Simulation summary

Formula, Symmetry, System, Theory, Remark, Result, observed
SrLa2Te2F4, I4/mmm, -, OFR2, -, hole mass (harmonic mean over directions) 0.463 m_e, -
Cs2ZnSi, Cmcm, -, PBEsol+D3(BJ), -, hole mass (harmonic mean over directions) 0.548 m_e, -
open-framework Si (Si24), -, "uniaxial ε_[001] = +1.6%, ε_⊥ = 0", GLLB-SC, -, hole mass (harmonic mean over directions) 0.315 m_e, unstrained Si (phase not stated): hole mass = 0.16 m_e (lowest hole mass)
Cs2CuAuI6, I4/mmm, -, PBEsol, -, hole mass (harmonic mean over directions) 0.274 m_e; shear modulus (Hill average) 6.39 GPa; Young's modulus (Hill average) 16.64 GPa; elastic constant C11 26.49 GPa; elastic constant C12 13.85 GPa, -
Sb2Se2Te, R3m, +1.2% [11-20]/[0001] shear strain, rev-vdW-DF2, doubtful, hole mass (harmonic mean over directions) 0.153 m_e, -
C3H9In, P42/n, at 4.5 GPa, LDA, -, hole mass (harmonic mean over directions) 1.114 m_e, -
arsenopyrite-type IrN2, -, -, r2SCAN, -, hole mass (harmonic mean over directions) 0.387 m_e, -
columbite-type SnO2, -, -, r2SCAN, doubtful, hole mass (harmonic mean over directions) 2.242 m_e, -
Mg3Cd3S4Se2, P3m1, -, GLLB-SC, -, hole mass (harmonic mean over directions) 0.557 m_e, -
Ag2SiSeTe2, Cmc21, (100) plane strained biaxially by +1.6%, TPSS, doubtful: the gap is so narrow that the bands may be inverted, hole mass (harmonic mean over directions) 0.609 m_e, -
AsS2, C2/m, +2% uniaxial strain parallel to [010], r2SCAN+D3(BJ), -, "hole mass (harmonic mean over directions) 0.419 m_e; energy relative to the unstrained cell 2.160 meV/atom; uniaxial stress, positive in tension 1.542 GPa", -
B5AlN4P2, R3, (0001) plane strained biaxially by +0.5%, TASK, -, hole mass (harmonic mean over directions) 0.659 m_e, -
BaMgAg2P2O8, P-3, -, LDA, doubtful, hole mass (harmonic mean over directions) 1.628 m_e, -
GaScB2N4, I-4m2, -, PBEsol, -, hole mass (harmonic mean over directions) 0.584 m_e, -
wurtzite ZnSe, -, "uniaxial ε_[1-100] = -2.25%, ε_⊥ = 0", MGGAC, -, hole mass (harmonic mean over directions) 0.461 m_e, unstrained ZnSe (F-43m): hole mass = 0.6 m_e (density-of-states)
CrFCl2, Immm, "+2% equibiaxial strain in (001), other strain components zero", vdW-DF-C09, doubtful, hole mass (harmonic mean over directions) 2.761 m_e, -